Crystal, Space group, Case, Functional, Result
AlInAsP, "Pmm2, #25", (001) in-plane biaxial strain of -3%, DFT-PBEsol, d_max from As to its first coordination shell 2.578 Å; ε_zz (z normal to the (001) plane) 3.214 %
GaInPAs, "Pmn21, #31", -, DFT-PBE, d_max from As to its first coordination shell 2.672 Å
Zn4Ca3As4, "Immm, #71", under an applied pressure of 5 GPa, DFT-PBEsol, d_max from As to its first coordination shell 2.946 Å; volumetric change -6.568 %
Al2GaAs3, "Imm2, #44", under an applied pressure of 3 GPa, DFT-PBEsol, d_max from As to its first coordination shell 2.429 Å; volumetric change -3.779 %
Nb2AsP, "Imm2, #44", (001) in-plane biaxial strain of +1.6%, DFT-PBEsol, d_max from As to its first coordination shell 2.611 Å; ε_zz (z normal to the (001) plane) -1.463 %
AlGaAsP, Pmm2, -1.2% biaxial strain in the (010) plane, DFT-r2SCAN, d_max from As to its first coordination shell 2.432 Å; ε_zz (z normal to the (010) plane) 0.690 %
MnAs, "Pnma, #62", (001) in-plane biaxial strain of -1%, DFT-PBEsol, d_max from As to its first coordination shell 2.535 Å; ε_zz (z normal to the (001) plane) 0.852 %
AlIn5P4As2, "Cm, #8", (001) in-plane biaxial strain of +2%, DFT-PBEsol, d_max from As to its first coordination shell 2.639 Å; ε_zz (z normal to the (001) plane) -1.178 %
Zn2As2O7, "C2/m, #12", (010) in-plane biaxial strain of +1.2%, DFT-PBE, d_max from As to its first coordination shell 1.750 Å; ε_zz (z normal to the (010) plane) -1.293 %
Os3NiSb3As5, Pm, -3% biaxial strain in the (001) plane, DFT-PBE, d_max from As to its first coordination shell 2.646 Å; ε_zz (z normal to the (001) plane) 1.514 %
As4S3Se3, "Cm, #8", (100) in-plane biaxial strain of -2.25%, PBE+D3(BJ), d_max from As to its first coordination shell 2.777 Å; ε_zz (z normal to the (100) plane) 1.604 %
In4NPAs2, Cm, +1.6% biaxial strain in the (001) plane, DFT-PBEsol, d_max from As to its first coordination shell 2.682 Å; ε_zz (z normal to the (001) plane) -1.765 %
In3P2As, "Pmm2, #25", (001) in-plane biaxial strain of -2%, DFT-r2SCAN, d_max from As to its first coordination shell 2.616 Å; ε_zz (z normal to the (001) plane) 2.132 %
Al2InAs2Sb, "Imm2, #44", uniaxially strained by -0.8% along [010], DFT-PBEsol, d_max from As to its first coordination shell 2.634 Å; average strain perpendicular to the loading direction 0.204 %
MoWP2As2, "Cm, #8", (100) in-plane biaxial strain of -1%, DFT-r2SCAN, d_max from As to its first coordination shell 2.614 Å; ε_zz (z normal to the (100) plane) 0.503 %
CoRhAs, "Pnma, #62", uniaxially strained by +1.2% along [010], DFT-PBE, d_max from As to its first coordination shell 2.678 Å; average strain perpendicular to the loading direction -0.424 %